Calculated properties

[PBEsol on HSE06 geometries] hexagonal La2O3, complex formed by hafnium incorporated on the lanthanum sublattice and a vacant lanthanum site (Hf_{La}–Va_{La}), charge -1, spin 1/2, about C1 symmetry, nucleus: La with 7 O at 2.36 to 2.86 Å, 2.86 Å from the atom with the most spin (remark: this charge is never the stable one; not fully relaxed; the isotropic part lacks core polarization): isotropic hyperfine constant a_iso of ¹³⁹La = -18.5 MHz, ¹³⁹La dipolar hyperfine term A_dip (A∥ = A_iso + 2A_dip) = -0.94 MHz
[rev-vdW-DF2//r2SCAN+rVV10] a-SiO2 with 4.1 F atoms/nm², etch step (*O)2SiF2 + HF(g) + HF(g) → (*O)SiF3 + *OH + HF(g) (HF breaking the Si-O back bond, with a second HF as the proton's relay; once the site has reacted with 1 HF), Si center, neighbors before reaction F (1.56 Å), F (1.57 Å), O (1.60 Å) and O (1.60 Å), scission of the 1.60 Å bond, 1.45 nm² cell (remark: r2SCAN+rVV10 missed its lab check on barriers; a higher saddle may lie on the way; one patch of a glass that a learned potential made; one site of one small amorphous model; the surface is metastable, as it has a lower form): energy barrier from the adsorbed reactants to the transition state = 0.80 eV, energy of the transition state with respect to the infinitely separated reactants = 0.01 eV, reverse barrier height measured from the adsorbed product state = 1.02 eV
[HSE06] polar orthorhombic (Pca21) ZrO2 with Ge on 3.12% of the cation sites and Sn on 3.12% of the cation sites, cell and ions relaxed to zero stress, single Zr30GeSnO64 SQS cell (remark: not checked against measurements): mean electronic dielectric constant = 4.64
[RPBE] Mn substituting for Co at the Σ5 (310)[001] symmetric tilt grain boundary in fluorite CoSi2, 1.12 solute atoms per nm² (remark: not checked against measurements; a lower structure may exist): segregation energy from the same sort of site in bulk CoSi2 (negative if bound) at the most stable site = -1.06 eV
[r2SCAN+rVV10] hydroxylated bixbyite In2O3(111) (3.4 bridging OH per nm²) with adsorbed CHF3, 0.56 intact molecules per nm²: net QTAIM charge of the adsorbate = -0.04 e, vacuum-level change caused by the adsorbate = 0.30 eV
[rev-vdW-DF2] Ti(CH2)(CH3)Cp2 adsorbed on Si/Ti-terminated C54-TiSi2(131) (axes a < b < c) (remark: an adsorbate's ring lies on the surface, and has nearly left its metal): net atoms-in-molecules (AIM) charge of the adsorbate = -2.23 e, Δφ on adsorption at 1.84 nm² per adsorbate = -0.49 eV
[DD-PBE0] Cl_O in amorphous In-Zn oxide (In:Zn = 5:1) (remark: a learned potential made the glass; not checked against measurements; the sites that gave a value needn't be typical; some of the neutral vacancies are shallow in r2SCAN, and may ionise in a larger cell): standard deviation over sites of the Fermi level, counted upwards from the conduction band minimum, at which the ion takes two electrons and parts into a neutral O vacancy and a distant ion (charge +1) = 0.52 eV
[r2SCAN ΔSCF] amorphous In-Ga oxide (In:Ga = 1:2), Ga atom (neighbours O at 1.84, 1.86, 2.08 and 2.18 Å; H at 1.54 Å; nearest metal Ga at 3.08 Å; 1.54 Å from the defect) at an O vacancy with two H 3.5 and 4.1 Å away (charge 0; as two H on metals; the missing O was bonded to 1 In and 2 Ga; the metals nearest to the vacant site are Ga at 2.0 Å, In at 2.0 Å, Ga at 2.3 Å, In at 3.0 Å and In at 3.5 Å) (remark: not checked against measurements; a learned potential made the glass): ΔBE(Ga 2p) relative to the Ga mean in the defect-free film = -0.16 eV
[optB86b-vdW on r2SCAN geometries] HfC (Fm-3m), Cd migration by the vacancy mechanism, on Hf's site, paired with a vacancy of Hf (remark: not checked against measurements; a lower resting form isn't counted; a lower path may be missing; activation energies built on it missed their lab check): activation energy for migration in three dimensions = 4.12 eV, E_saddle,max (solute hops) − E_min (solute–vacancy pair) = 3.30 eV
[r2SCAN] h-BN (P6_3/mmc), complex formed by beryllium incorporated on the boron sublattice and a nitrogen-on-boron antisite defect (Be_{B}–N_{B}), using measured cell parameters, net charge +1: Bader charge of one N atom 0.7 Å from the defect center = -0.97 e, Bader charge of one N atom 1.3 Å from the defect center = 0.07 e, Bader charge of one N atom 1.8 Å from the defect center = -1.14 e, Bader charge of one N atom 2.0 Å from the defect center = -2.22 e, mean QTAIM charge q(B) of 2 atoms 2.2 Å from the centre of the defect = 2.21 e, Bader charge of one N atom 2.6 Å from the defect center = -1.19 e
[r2SCAN+rVV10//rev-vdW-DF2] dissociation of adsorbed CH3OH into CH3O* and H* on Ru(10-15) bearing 2.2 trimethylenemethane per nm², 1.35 nm² cell, tmm: trimethylenemethane (remark: the same calculation in rev-vdW-DF2 missed its lab check on clean surfaces' barriers; the layer has a lower arrangement that the search missed; counts from the reactant's rearranged layer; the top may be too high, as its layer is in a higher form than the reactant's; the search may have missed a lower arrangement of the layer; any barrier to entering the layer is left out): TS energy vs. gas-phase reactant = -0.38 eV
[HSE06] As1 Ga1, complex formed by oxygen incorporated on the arsenic sublattice and a hydrogen interstitial defect (O_{As}–H_{i}), charge +1, spin 1/2, about Cs symmetry, nucleus: Ga with 4 As at 2.45 to 2.46 Å, 3.95 Å from the atom with the most spin (remark: this charge is never the stable one): spin density integrated over the atom's Voronoi cell = 0.022 electrons, local s-channel spin population (PAW-sphere projection) = 0.006 electrons, spin-up minus spin-down p occupation in the atom's PAW sphere = 0.011 electrons, d-orbital spin population in the atom's PAW sphere = 0.003 electrons
[HSE06] Si2CN4 (Aea2), Ru on Si's site, with the pure elements as reservoirs (remark: a hybrid suits this metal reservoir poorly; not checked against measurements): defect formation energy at mid-gap = 5.86 eV, lowest-formation-energy charge state at midgap = -1 e, defect formation energy at the valence band maximum (q = +1) = 4.82 eV, defect formation energy at the valence band maximum (q = 0) = 6.05 eV, defect formation energy at the valence band maximum (q = -1) = 8.76 eV, defect formation energy at the valence band maximum (q = -2) = 13.13 eV
[LAK on r2SCAN geometries] low-density amorphous structure of InGaZnO4 at 5.24 grams per cubic centimetre, In atom (bonded to 5 O; 3.89 Å from the defect) at an O vacancy (charge +2; the missing O was bonded to 1 In and 2 Ga; nearest metals Ga at 2.0 Å, In at 2.6 Å, Zn at 2.8 Å, Ga at 2.8 Å and Ga at 3.2 Å) (remark: such values missed their lab check, which had only other elements; a learned potential made the glass; includes a lasting rearrangement of the glass): C_Q (e²qQ/h) of ¹¹⁵In = 236 MHz
[PBEsol on rescaled r2SCAN geometries] tetragonal Al3 Nb1 (I4/mmm), B bound to the Nb vacancy, B coordinated by 4 Al and 1 Nb, vacancy formation energy included, B from B2H6 releasing H2, removed Nb referenced to elemental Nb (remark: not checked against measurements; a site further from the vacancy may bind it more): heat of solution without zero-point correction = 4.38 eV, impurity solution energy after r2SCAN zero-point correction = 4.04 eV
[r2SCAN] an extra Rh atom in amorphous SiO2 of ordinary density, built by bond switching, charge -1, Fermi level at mid-gap, mean over cells' lowest sites (remark: not checked against measurements; the glass is a bond-switching model): dissolution energy relative to bulk Rh = 5.20 eV, solution energy with a gas-phase Rh atom as reference = -0.20 eV
[DD-r2SCAN] HfZrO4 (Pc), Sr on Hf's site, net spin 2 μB at charge +2 and 1 μB at charge +1 (remark: the same atoms are lower as another defect; such values missed their lab check): effective harmonic phonon energy of the q = +2 potential energy curve in the +2/+1 configuration coordinate diagram = 28 meV, structural relaxation energy of the q = +1 state from the atomic positions of the q = +2 state = 1.55 eV, Huang–Rhys factor S for relaxation in charge state +1 from the geometry of charge state +2 = 48, effective harmonic phonon energy of the q = +1 potential energy curve in the +2/+1 configuration coordinate diagram = 29 meV, PL band width W(0 K) for electron capture by the +2 state = 0.60 eV
[B3LYP-D4/C-PCM] second transition state in the aqueous cleavage of the Si-O bond of Si(CH3)(OH)2-OSi(OH)3 (a cluster model of a low-k organosilicate) by HO2⁻ (keeping its O-O bond), 3 further explicit waters, etchant at 1 mol/L, associative path; at this point: Si-O breaks and H transfer: interatomic distance r(Si-O) for the bond to the departing group = 2.316 Å, imaginary frequency magnitude = 157 1/cm
[r2SCAN] amorphous phase of In-Ga-Zn-O with 2:1:3 cation stoichiometry, In atom (bonded to 5 O; 2.76 Å from the defect) at interstitial H (charge -1; as a hydroxyl; nearest metals Zn at 2.6 Å, Zn at 2.6 Å, In at 2.6 Å, In at 2.8 Å and In at 2.8 Å) (remark: not checked against measurements; a learned potential made the glass; it may ionize in a larger cell; metals trap two of the electrons, and in HSE06 such forms are almost never as stable as charge +1; includes a lasting rearrangement of the glass; without the cell's charged background, about 0.2 eV higher per unit of positive charge; with the core hole its sign may differ): initial-state ΔBE(In 1s) vs. the In mean in the defect-free film = 0.36 eV, initial-state indium 1s core-electron binding energy minus that of the same atom without the defect = 0.11 eV
[LAK with a full core hole on r2SCAN geometries] amorphous In-Ga-Zn oxide (In:Ga:Zn = 2:3:1), O atom (neighbours Ga at 1.92 Å (which has 4 O), Ga at 1.93 Å (4 O), Zn at 2.22 Å (4 O), Zn at 2.25 Å (4 O); 1.72 Å from the defect) at an O vacancy (charge +2; the missing O was bonded to 2 Ga and 1 Zn; nearest metals Ga at 2.0 Å, Zn at 2.1 Å, Zn at 2.7 Å, Ga at 3.2 Å and Ga at 3.2 Å), 1 eV broadening, energy scale calibrated to ZnO's measured peak (remark: not checked against measurements; a learned potential made the glass; includes a lasting rearrangement of the glass): absolute height of the 1st of 2 peaks in the oxygen K-edge absorption spectrum = 1.48 Mb, O K-edge XANES peak height (absolute cross section, 2nd of 2 peaks) = 1.00 Mb
[BEEF-vdW on rev-vdW-DF2 geometries] bare rutile SnO2(110), ordered monolayer of the amine C4H11N (R-NH2 → RNH2*, R = butyl), 3.11 molecules per nm², 2 per cell (remark: this kind of calculation missed its lab check; sensitive to the slab's thickness; such changes were mostly too negative): coating-induced work function change Δφ from the vacuum level shift under flat-band conditions = -2.40 eV
[HSE06] N_O substitutional defect near the Al2SiO5/GaN(0001) interface, 0.8 Å from interface 1 into the amorphous Al2SiO5 layer, Ga-polar GaN(0001) in contact with a-Al2SiO5, site with 2 Al, 1 Ga nearest neighbours (remark: one site in one model): net spin magnetic moment in charge state 0 = 1 μB, shortest bond length of the N atom, to Al, charge state 0 = 1.875 Å, intrinsic atomic orbital (IAO) partial charge of N in charge state 0 = -0.68 e, largest local magnetic moment by Hirshfeld analysis, on N, charge state 0 = 0.77 μB
[r2SCAN+rVV10] Si(100)-2×1 saturated with one OH and one H per dimer (OH groups aligned on one side of the row), band of the bend of OH bonded to Si (mixed with the Si-O stretch of OH bonded to Si; 3 modes per cell) at the reacting site before the step O-H* + HfCl4 → O-HfCl3* + HCl, cell area 1.2 nm²: intensity-weighted mean harmonic frequency = 911 1/cm, harmonic frequency with H replaced by D = 667 1/cm
[DD-PBE0 on HSE06 geometries] Ga1 N1, molybdenum interstitial defect (Mo_{i}), charge +2, spin 1, about Cs symmetry, nucleus: Ga with 4 N at 1.83 to 2.06 Å and 1 Mo at 2.43 Å, 2.43 Å from the atom with the most spin, mean of 2 alike: nuclear quadrupole coupling constant (NQCC) of gallium-69 = -59.9 MHz, spin density integrated over the atom's Voronoi cell = 0.025 electrons